Computed values

We ran r²SCAN on an O atom (neighbours Ga at 1.80 Å (which has 4 O), Zn at 1.92 Å (4 O), Zn at 1.94 Å (2 O); 2.68 Å from the defect) at an O vacancy (charge 0; the missing O was bonded to 1 Ga and 2 Zn; nearest metals Zn at 1.4 Å, Zn at 1.6 Å, Ga at 1.6 Å, Zn at 3.5 Å and Ga at 3.6 Å) in amorphous InGaZnO4 of low density (5.24 g/cm³) (remark: such values missed their lab check; a learned potential made the glass) and found that its quadrupole coupling C_Q of ¹⁷O is 5.14 MHz and its field-gradient asymmetry η is 0.80.